Computed values

InGaZnO₄ (amorphous, low density, 4.75 g/cm³), 12 O atoms (those within 4 Å of the defect) at an O vacancy holding one H (charge -1; as H on metal; the missing O was bonded to 1 Ga and 3 Zn; nearest metals Ga at 1.7 Å, Zn at 1.8 Å, Zn at 2.1 Å, Ga at 3.7 Å and In at 3.7 Å) / DFT (r2SCAN) (remark: not checked against measurements; a learned potential made the glass; it may ionize in a larger cell; metals trap two of the electrons, and in HSE06 such forms are almost never as stable as charge +1; without the cell's charged background, about 0.2 eV higher per unit of positive charge) / mean initial-state ΔE_B(O 1s) relative to the same atoms with no defect 0.00 eV
methylated a-SiO₂ slab modeling SiOCH, bearing 2.8 Si-CH₃ groups and 1.4 OH groups per nm², reaction [C4H10O3Si]H* + RuO4 → [C4H10O3Si]ORuO2(OH)* at a full inhibitor layer of butyltrihydroxysilane (bound by Si(nBu)(OH)3 → SiC4H11O3* + H*; 2.8 per nm²), 1.45 nm² cell / HSE06-D3(BJ)//r2SCAN+rVV10 (remark: not checked against measurements; one patch of a glass that a learned potential made; the slab may have a lower form) / reaction energy to the adsorbed products, relative to the separated reactants -1.77 eV
bare Si(100), with buckled dimers (p(2×2)), surface Si atom (bonded to 3 Si, and to N of the adsorbate; 0.3 Å below the adsorbate-free surface's top heavy atom) beside the adsorbed product of the step HfCp(NMe2)3 → Hf(C5H5)(NMe2)2* + NMe2*, coverage 0.85 per nm² / r2SCAN+rVV10 (remark: the product may have lower forms) / minimum bond distance r_min(Si–Si) 2.38 Å / max. Si-Si bond distance 2.40 Å / Si(surface)-N(adsorbate) bond distance 1.87 Å
tetragonal (P42/nmc) HfO2 with Y on 6.25% of the cation sites, Si on 3.12% of the cation sites and compensating vacancies on 1.56% of the O sites, stress-free, one quasi-random Hf29Y2SiO63 cell / DFT (r2SCAN) (remark: not checked against measurements; the tetragonal cell has distorted in this method) / shortest cell edge in the pseudocubic setting 5.083 Å / intermediate pseudocubic lattice parameter 5.104 Å / largest of the three pseudocubic cell lengths 5.164 Å
intermediate in the aqueous cleavage of the Si-N bond of Si(OH)3-NHSiH3 (a cluster model of silicon nitride) by water, 3 further explicit waters, in pure water, associative path; at this point: adduct / B3LYP-D4/C-PCM / Si-N bond distance (bond to the leaving group) 2.079 Å
Al3Sc (Pm-3m), free-standing 0.61 nm thick (100) film, 3 atomic layers, both faces Al-terminated, with 6 Cl atoms/nm² adsorbed in an ordered layer on the top face, 300 K, current along [010] / DFT (r2SCAN) (remark: not checked against measurements) / ballistic Landauer conductance per width 5.09 G₀/nm / ballistic conductance per unit cross-sectional area 0.643 ×10¹⁵ S/m² / ballistic conductance per area normalized to the bulk value 1.11 / σ/σ_bulk (same constant τ) 0.873 / ballistic conductance ratio G/G_clean (same crystallographic direction) 0.944
atomic Cl adsorbed on W(110), with half a layer of O in threefold hollows (2×1), coverage 0.88 per nm² / vdW-DF2 / min. d(Cl–W), adsorbate Cl to surface W 2.54 Å
amorphous Al₂O₃ with 7.2 × 10¹⁴ F atoms/cm², etch step *AlF + HCl(g) → *AlF-Cl + H (on 1 O) (HCl splitting its H-Cl bond), at a site with one Al that starts bonded to F at 1.78, O at 1.80, O at 1.88, O at 1.88 and O at 1.88 Å, 1.11 nm² cell / transition-state theory on RPBE//r2SCAN+rVV10 (remark: not checked against measurements; a lower path may exist; a surface atom is also pulled from its site; one patch of a glass that a learned potential made; one site of one small amorphous model; the surface is metastable, as it has a lower form) / log₁₀[r(1 Torr, 250 °C)/s⁻¹] for reaction from the gas phase (r per free site) 0.7 / log₁₀[r(1 Torr, 600 °C)/s⁻¹] for reaction from the gas phase (r per free site) 1.6 / log₁₀[k(25 °C)/s⁻¹] for reaction from the adsorbed complex 5.5 / log₁₀[k(250 °C)/s⁻¹] for reaction from the adsorbed complex 8.7
interstitial O₂ in a-InGaZnO with In:Ga:Zn = 1:1:2, at a site beside a void where it rests at charge 0 as a triplet O2 molecule, with O bonded to no metal, and O bonded to no metal, Fermi level at the conduction band minimum, against O2 gas / HISS (remark: a learned potential made the glass; not checked against measurements, and a related check on crystals missed; without dispersion; one site in one model) / ΔE_f (charge 0) 0.87 eV / ΔE_f (charge -1) -0.16 eV
amorphous indium gallium zinc oxide with an atomic ratio of In:Ga:Zn = 1:1:4, O atom (bonded to 3 In and 1 Zn at 2.05 to 2.16 Å), defect-free, quenched sample 4 / LAK on r2SCAN geometries (remark: such values missed their lab check; a learned potential made the glass) / ¹⁷O quadrupole coupling C_Q (eQV_zz/h) 2.24 MHz
gaseous RhCp(NH3), name: ammine(cyclopentadienyl)rhodium / ωB97M-V//ωB97X-D3(BJ) (remark: not checked against measurements) / vertical ionization energy 5.93 eV / adiabatic ionization potential 5.70 eV
amorphous indium gallium zinc oxide with an atomic ratio of In:Ga:Zn = 2:1:2, Zn atom (bonded to 4 O at 1.91 to 1.99 Å), defect-free, quenched sample 2 / DFT (r2SCAN) (remark: such values missed their lab check; a learned potential made the glass) / ⁶⁷Zn NMR quadrupolar coupling parameter C_Q -16.4 MHz / electric field gradient asymmetry parameter 0.19
interstitial H in amorphous In-Zn oxide (In:Zn = 2:1), mean over sites / hybrid DFT (HSE06) (remark: a learned potential made the glass; not checked against measurements; in r2SCAN it would probably ionise first at some sites; a larger cell would probably lower r2SCAN's barrier at some sites) / lowest E_m for one H jump from metal to metal, charge -1 0.98 eV
amorphous HfO2 with 6.7 OH per nm², reaction O-H* + Si(nPr)(OMe)3 → O-Si(nPr)(OMe)2* + MeOH (Si(nPr)(OMe)3 = trimethoxy(propyl)silane), 1.19 nm² cell / rev-vdW-DF2//r2SCAN+rVV10 (remark: r2SCAN+rVV10 missed its lab check on barriers; one patch of a glass that a learned potential made) / activation energy from the adsorbed state 0.60 eV / transition-state energy referenced to the reactants at infinite separation -0.60 eV
perovskite-type BaZrO₃, (110) film at 0% biaxial strain, space group P-1, pseudocubic axes a ≤ b / DFT (PBEsol) (remark: the same calculation in PBEsol on the r2SCAN+rVV10 structure missed its lab check; its symmetry isn't settled) / ε_∞ along a 4.93 / ε^∞_bb 4.98 / ε_∞ along c 4.93
interstitial H near the interface of Al2O3 on Al0.25Ga0.75N(0001), 1.4 Å into the amorphous Al2O3 from interface 1, the Ga face, (0001), of Al0.25Ga0.75N against Al2O3, bonded to 1 H at charge +1, bonded to 1 Al + 1 Ga at charge -1 / TASK (remark: one site in one model; a metastable level in HSE06; the defect moves or rebonds away from this site; its depth differs with its charge; the same calculation in HSE06 missed its lab check) / thermodynamic charge transition level ε(0/-1) referenced to the Al₀.₂₅Ga₀.₇₅N valence band maximum 2.25 eV
gas-phase ligand-exchange reaction HfCl₄ + AlH(CH₃)₂ → HfHCl₃ + Al(CH₃)₂Cl / ωB97X-D3(BJ) / internuclear separation of the reacting Hf–Cl bond in the first reactant 2.31 Å / first-reactant Mayer bond order for the Hf–Cl bond that undergoes reaction 1.17 / q_Hirshfeld(Hf) in the first reactant 0.66 e / d(Al–H) of the reacting bond in the second reactant 1.59 Å / Mayer bond order of the reacting Al-H bond in the second reactant 0.94 / aluminum partial charge in reactant 2 (Hirshfeld scheme) 0.55 e
NH₂* on Ni-terminated δ-Ni₂Si(100) (b < a < c), 1.05 nm² cell / r2SCAN+rVV10//rev-vdW-DF2 (remark: not checked against measurements; the surface itself rearranges; at best metastable in rev-vdW-DF2; a forced packing, past saturation) / average formation energy per adsorbed species at 15.3 per square nanometre, relative to NH₃ and H₂ in the gas phase 0.32 eV
pseudomorphic Os film on the bare W-terminated WC(0001) surface / r2SCAN+rVV10 (remark: this method missed its lab check on wetting) / energy change per atom on transferring metal from its unstrained bulk to monolayer 1 (negative when it wets) -0.08 eV / film growth energy per atom for monolayer 2, referenced to the relaxed bulk metal 0.63 eV / film growth energy per atom for monolayer 3, referenced to the relaxed bulk metal 0.16 eV / surface energy change Δγ at 1 ML, with the film metal referenced to its bulk -0.18 J/m^2 / per-atom atomization energy of the first adsorbed monolayer, to free atoms and the bare substrate 8.64 eV
gas-phase ion-pair formation e⁻ + Mn(EtCp) → Mn⁺ + EtCp⁻ + e⁻ / ωB97M-V//ωB97X-D3(BJ) (remark: not checked against measurements) / thermochemical reaction threshold ΔE(0 K) 7.99 eV
decomposition of chemisorbed or physisorbed CH₃C(CH)OH to surface-bound CH₃C(CH)O and H on Al/Rh-terminated RhAl(110) / harmonic transition-state theory on rev-vdW-DF2 (remark: this method missed its lab check on barriers) / log10 of the forward rate constant in s⁻¹ at 200 °C 10.3 / log10 of the forward rate constant in s⁻¹ at 300 °C 10.9 / log10 of the forward rate constant in s⁻¹ at 400 °C 11.3 / base-10 logarithm of the per-site reverse rate constant in s⁻¹ at 300 °C and unit coverages 3.8
gas-phase dissociative electron attachment e⁻ + HfCl3(OtBu) → HfCl2(OtBu)⁻ + Cl / r2SCAN-D4//ωB97X-D3(BJ) (remark: not checked against measurements) / thermochemical reaction threshold ΔE(0 K) 4.57 eV
Si interstitial in a-Ta₅₀C₂₅N₂₅, relaxed from the largest voids, mean over sites / RPBE on r2SCAN geometries (remark: not checked against measurements; a learned potential made the glass; the glass settled further at some sites) / insertion energy relative to bulk Si 0.63 eV
adatom of H on free-standing monolayer WSe2 (2H) under 2% biaxial tension / r2SCAN+rVV10 (remark: the same atoms are lower as another defect; not checked against measurements) / binding energy of the free neutral atom to the sheet (positive if bound) 0.41 eV
bare Mo(110), MoO2Br2 adsorbed on a full inhibitor layer of (dimethylamino)trimethylsilane (bound by SiMe3(NMe2) → SiC5H14N* + ½ H2; 2.0 per nm²), 1.54 nm² cell / optB88-vdW//r2SCAN+rVV10 (remark: not checked against measurements; the inhibitors move aside, over an unknown barrier) / molecular ΔE_ads (negative for binding) -4.51 eV
amorphous indium gallium zinc oxide with an atomic ratio of In:Ga:Zn = 1:3:6, In atom (bonded to 5 O; 3.81 Å from the defect) at an O vacancy holding one H (charge -1; as H on metal; the missing O was bonded to 1 Ga and 3 Zn; nearest metals Zn at 1.4 Å, Zn at 1.4 Å, Zn at 1.6 Å, Zn at 3.4 Å and Zn at 3.4 Å) / DFT (r2SCAN) (remark: not checked against measurements; a learned potential made the glass; metals trap two of the electrons, and in HSE06 such forms are almost never as stable as charge +1; without the cell's charged background, about 0.2 eV higher per unit of positive charge; with the core hole its sign may differ) / ΔE_B(In 1s, initial state) with respect to the pristine-film In average -0.25 eV / initial-state In 1s core-level binding energy shift relative to the same atom in the defect-free structure 0.05 eV
gallium mononitride, (B_{Ga} + B_{Ga}) complex, charge +1, spin 1/2, about C1 symmetry, nucleus: Ga with 4 N at 1.94 to 2.00 Å, 3.26 Å from the atom with the most spin / r2SCAN on HSE06 geometries / e²qQ/h for ⁶⁹Ga 7.28 MHz / net unpaired spin inside the atomic Voronoi polyhedron -0.002 electrons
substitutional Al at the Ti site 0.8 Å below the Si/Ti-terminated TiSi(210) surface, axes b < c < a / rev-vdW-DF2 (remark: this method missed its lab check on pure metals) / Al-for-Ti substitution energy vs. solid aluminum and titanium 1.71 eV / seg. energy (ref. like site at depth 5.1 Å, negative favors this site) -0.99 eV
aqueous conversion of [GeF2(OH)2(H2O)2] (octahedral, singlet) to [GeF2(OH)2] (tetrahedral, singlet), balanced by liquid water / PBE0-D3(BJ)/SMD//B3LYP-D4 with no outer waters (remark: not checked against measurements) / standard ΔG at 25 °C -23.0 kJ/mol
hafnon (hafnium(IV) silicate), Ruᵢ / r2SCAN with HSE06 band edges (remark: a lower state may be missing; a charge may not be stable; such peaks were too low in GaN) / emission peak energy for radiative hole capture in charge state +1 2.11 eV
interstitial H in amorphous In-Ga-O with an In/Ga atomic ratio of 1/1, 180-atom sample no. 6, Fermi level at the conduction band minimum, against ½H2 / HISS (remark: a learned potential made the glass; not checked against measurements) / min. E_f over sites (charge state +1) -0.77 eV / most-stable-site formation energy (charge -1, only hydridic H counted at -1) 0.58 eV
gas-phase oxidative addition Rh(C2H4)Cp + HI → RhH(C2H4)CpI / PW6B95-D3(BJ)//ωB97X-D3(BJ) (remark: the same calculation in ωB97M-V missed its lab check on transition metals' reaction enthalpies) / enthalpy change of the reaction at 298 K -171.0 kJ/mol